Computed values

With TM, we obtain for LaGdY2Bi2 (space group C2/m) a net magnetization of 1.3 μB per atom.
Calculations on BaIr (space group R-3m) (under 6 GPa pressure) with r²SCAN+SOC (remark: doubtful) yield a net magnetization of 0.0 μB per atom.
With HLE17, we obtain for Cd3Mn3Se4Te2 (space group P3m1) (remark: not the ground state) a net magnetization of 1.2 μB per atom.
Calculations on Cr2FeAl (space group Pmmm) (+2.4% biaxial strain in the (001) plane, other dimensions held) with SCAN+rVV10 (remark: doubtful) yield a net magnetization of 0.4 μB per atom.
Calculations on Fe2Ta2Te5Se (space group Pm) with rev-vdW-DF2 yield a net magnetization of 0.4 μB per atom.
Calculations on Mn2W (space group I4/mmm) with DFT (LDA) yield a net magnetization of 1.0 μB per atom.
Calculations on ZrVBr6 (space group P-31m) with PBEsol+SOC yield a net magnetization of 0.0 μB per atom.
With DFT (PBEsol), we obtain for ScMnRuSi2 (space group I-4m2) (remark: doubtful: it relaxed to a cell whose proportions differ from the given one's by over 8%) a net magnetization of 0.5 μB per atom.
With PBEsol+SOC, we obtain for NaMnSb (space group P4/nmm) (remark: not the ground state) a net magnetization of 1.4 μB per atom.
Calculations on Ni2Fe3 (space group Immm) with hybrid DFT (HSE06) (remark: doubtful: it relaxed to a cell whose proportions differ from the given one's by over 8%) yield a net magnetization of 2.1 μB per atom. In experiments on Fe0.6Ni0.4 (alloy, Fm-3m), the saturation moment per atom is 1.82 μB.
With DFT (r2SCAN), we obtain for MnSnBr6 (space group R-3) a net magnetization of 0.0 μB per atom.
With DFT (r2SCAN), we obtain for YMnIrGe2 (space group F222) a net magnetization of 0.7 μB per atom.
With DFT (PBEsol), we obtain for AlFeO3 (space group Amm2) (remark: not the ground state) a net magnetization of 0.7 μB per atom. As measured, AlFeO3 (orthorhombic, Pna21) has a saturation moment per atom of 0.08 μB (powder, approximate, spontaneous magnetization per Fe).
With PBEsol+SOC, we obtain for La6MnZnN2 (space group I4/mmm) a net magnetization of 0.3 μB per atom.
Calculations on LiMn3S4F2 (space group P-3m1) (uniaxial strain ε = +1% along [11-20]) with DFT (LDA) yield a net magnetization of 1.2 μB per atom.
With DFT (r2SCAN), we obtain for AgCo2BO4 (space group I-42m) (remark: not the ground state) a net magnetization of 0.8 μB per atom.
Calculations on NbMnTe4 (space group P2/m) with DFT (LDA) yield a net magnetization of 0.6 μB per atom.
Calculations on NbNiCo4 (space group F-43m) with r²SCAN+rVV10 yield a net magnetization of 1.0 μB per atom.
Calculations on Cs2VI3F (space group Immm) (uniaxial strain ε = +3% along [010]) with DFT (PBEsol) yield a net magnetization of 0.4 μB per atom.
With DFT (r2SCAN), we obtain for Mn2PtPd (space group P4/mmm) (remark: not the ground state) a net magnetization of 2.3 μB per atom.
With TASK, we obtain for InFeB2O6 (space group R-3) (-2% uniaxial strain along [11-20]) (remark: not the ground state) a net magnetization of 0.5 μB per atom.
Calculations on Ag3PdNi (space group P2/m) (under 8 GPa pressure) with hybrid DFT (HSE06) yield a net magnetization of 0.2 μB per atom.
With HISS, we obtain for MoCuNi2 (space group I4/mmm) (constrained to the MoPtNi2 lattice) a net magnetization of 0.3 μB per atom.
With DD-RSH-CAM, we obtain for MnTe (space group Cmc21) ((100) in-plane biaxial strain of +2.4%) a net magnetization of 0.0 μB per atom.